{"formula": "rokühnite (FeCl₂·2H₂O)", "xc": "r²SCAN+U+rVV10", "formation energy from the elements [eV per atom]": -1.16, "lab value": "formation enthalpy -955 kJ/mol for FeCl2(H2O)2 (298 K)"}
{"formula": "triclinic CrVO₃ (chromium vanadium oxide)", "sg": "P1", "xc": "r²SCAN+rVV10", "formation energy from the elements [eV per atom]": -2.58}
{"formula": "tetragonal NaInTe₂ (sodium indium telluride)", "sg": "I4/mcm", "xc": "hybrid DFT (HSE06)", "formation energy from the elements [eV per atom]": -0.71}
{"formula": "hexagonal Cs₂Nb₃Tc₃Se₆ (cesium niobium technetium selenide)", "sg": "P6̄", "xc": "r²SCAN+rVV10", "formation energy from the elements [eV per atom]": -0.96}
{"formula": "tetragonal K₄ScCr₂F₁₂ (potassium scandium chromium fluoride)", "sg": "I4₁md", "xc": "DFT (r2SCAN)", "formation energy from the elements [eV per atom]": -3.30}
{"formula": "cubic GdHfIr₂ intermetallic", "sg": "Fm3̄m", "xc": "DFT (r2SCAN)", "formation energy from the elements [eV per atom]": -0.77}
{"formula": "tetragonal CaBaAsF", "sg": "P4/nmm", "xc": "DFT (r2SCAN)", "formation energy from the elements [eV per atom]": -2.38}
{"formula": "hexagonal LuNi₂Al₃ intermetallic", "sg": "P6/mmm", "xc": "DFT (r2SCAN)", "formation energy from the elements [eV per atom]": -0.68}
{"formula": "orthorhombic MnGeN₂", "sg": "Pna2₁", "xc": "DFT (r2SCAN)", "formation energy from the elements [eV per atom]": -0.40}
{"formula": "EuPd2Sn2", "sg": "P4/nmm", "xc": "DFT (r2SCAN)", "formation energy from the elements [eV per atom]": -0.76}
{"formula": "VWMn2", "sg": "Fm-3m", "xc": "DFT (PBE)", "formation energy from the elements [eV per atom]": -0.08}
{"formula": "MgSn2F6", "sg": "P21/c", "xc": "DFT (r2SCAN)", "formation energy from the elements [eV per atom]": -2.86}
{"formula": "Pb2S4O6(SO4)", "sg": "C2", "xc": "DFT (PBE)", "formation energy from the elements [eV per atom]": -1.15}
{"formula": "HfSe2S", "sg": "P21/m", "xc": "r²SCAN+rVV10", "formation energy from the elements [eV per atom]": -1.27}
{"formula": "monoclinic YbUTa₃Ge₄ (ytterbium uranium tantalum germanide)", "sg": "P2₁", "xc": "DFT (r2SCAN)", "formation energy from the elements [eV per atom]": -0.53}
{"formula": "orthorhombic EuH₂ (europium hydride)", "sg": "Pnma", "xc": "DFT (r2SCAN)", "formation energy from the elements [eV per atom]": -0.68}